Computed values

the reaction Rh(CH2CHCH2)* → Rh* + CH2CHCH2* on Rh(111) by rev-vdW-DF2 → Rh-C distance in the transition state (breaking bond) 2.18 Å, magnitude of the transition state's imaginary frequency (rigid slab) 103 cm-1, net Bader charge on the adsorbate in the transition state -0.09 e, zero-point correction to the forward barrier -0.07 eV